Simulation summary

| compound | space group | case | theory | remark | a_iso(²⁷Al) [MHz] | axial part b of the aluminum-27 hyperfine interaction (A∥ = A_iso + 2b) [MHz] |
|---|---|---|---|---|---|---|
| α-Al2O3 | R-3c | N on O's site next to Zr on Al's site, charge +1, spin 1/2, about C1 symmetry, nucleus: Al with 5 O at 1.86 to 2.00 Å and 1 N at 1.91 Å, 1.91 Å from the atom with the most spin | DD-PBE0 on HSE06 geometries | the isotropic part lacks core polarization | -21.1 | 1.24 |